First-principles data

1. tetragonal AlGa4P5(100) slab (I-4m2, #119), t_film = 5.8 Å: DFT-PBEsol surface energy 0.96 J/m2
2. trigonal TlKCl2(10-10) slab (P-3m1, #164), t_film = 15.0 Å: DFT (LDA) E_vac − E_VBM 6.33 eV
3. MgSiN2 (R3m), (11-20) surface, 7.7 Å film: DFT-PBEsol surface energy 1.12 J/m2
4. H4MgCdO4 (C2/m), sheet, 2 layers: PBE+D3(BJ) directionally averaged hole effective mass (harmonic mean) 1.111 m0
5. monoclinic SnGe(100) slab (C2/m, #12), t_film = 16.1 Å: DFT-PBE calculated Eg 0.00 eV
6. orthorhombic tantalum pentoxide(010) slab (Cmmm, #65), t_film = 19.5 Å: DFT (r2SCAN) electron affinity (EA) 4.49 eV; vs experiment: Ta2O5 (phase not stated): electron affinity = 3.3 eV
7. trigonal carbon dioxide(0001) slab (P3_121, #152), t_film = 4.6 Å: DFT (r2SCAN) electron affinity (EA) 3.61 eV
8. Li3N (P6/mmm), (10-10) surface, 9.4 Å film: DFT-PBE (remark: doubtful: it includes the strain energy of another functional's geometry) surface energy 0.47 J/m2
9. tungsten disulfide, neutral tungsten vacancy (V_W) in a sheet, 36-atom supercell, S-rich conditions: DFT-PBEsol formation energy E_f 4.33 eV
10. Ta2Si (I4/mcm), Ni substituting for Si, 1 in 8: DFT-PBEsol ΔE_sub 0.40 eV
11. GaAlSb2 (R3m), (11-20) surface, 8.6 Å film: DFT (LDA) E_vac − E_VBM 4.89 eV
12. tetragonal AgZn2Sr(110) slab (P4/mmm, #123), t_film = 12.1 Å: DFT (r2SCAN) surface energy 0.38 J/m2